tetragonal intermetallic CaZr$_2$Pd$_2$ [I4/mmm] was studied in DFT-HSE06, where its volume equals 23.2 Å³/atom.
Within DFT-r2SCAN, MoTiSiGe3 [C2] (-1.5% biaxial strain in the (010) plane) is found to have a volume of 14.8 Å³/atom.
Within DFT (LDA), cubic intermetallic TiRuRhAl [F$\bar{4}$3m] is found to have a volume of 13.3 Å³/atom.
monoclinic Hg$_2$Li$_2$TeSe [C2/m] was studied in DFT-PBEsol, where its volume equals 25.1 Å³/atom.
RbScSe2 [R-3m] was studied in vdW-DF, where its volume equals 29.3 Å³/atom.
Within N12, tetragonal CsRb$_2$KH$_4$ (cesium rubidium potassium hydride) [P4/mmm] ((001) plane strained biaxially by -3%) is found to have a volume of 26.2 Å³/atom.
trigonal intermetallic Mo$_4$CuAl$_3$ [P3m1] was studied in DFT-r2SCAN, where its volume equals 15.1 Å³/atom.
rhombohedral CdZn$_3$Se$_4$ (cadmium zinc selenide) [R3m] ((11$\bar{2}$0) plane strained biaxially by +1.2%) was studied in DFT-r2SCAN, where its volume equals 24.5 Å³/atom.
Ag3Co4Si4 [I-43m] was studied in DFT-PBEsol, where its volume equals 14.2 Å³/atom.
Within DFT-PBEsol, cubic intermetallic Sc$_2$AgSn [Fm$\bar{3}$m] is found to have a volume of 20.5 Å³/atom.
Within DFT-r2SCAN, monoclinic TlSeO$_3$F [P2$_1$/m] is found to have a volume of 16.2 Å³/atom.
Within DFT-HSE06, tetragonal KLaTi$_2$O$_6$ (potassium lanthanum titanium oxide) [P4/mmm] is found to have a volume of 11.8 Å³/atom.
trigonal Cd$_3$Se$_2$Te [P3m1] was studied in Stillinger-Weber (force field), where its volume equals 29.7 Å³/atom.
trigonal K$_2$CuIrH$_6$ (potassium copper iridium hydride) [P$\bar{3}$m1] was studied in DFT-HSE06, where its volume equals 14.2 Å³/atom.
tetragonal RbAgCl$_2$ (rubidium silver chloride) [P4/nmm] was studied in PET-OMat-S (machine-learned potential), where its volume equals 31.2 Å³/atom.
Ru7Pt [P-6m2] was studied in DFT-PBEsol, where its volume equals 13.5 Å³/atom.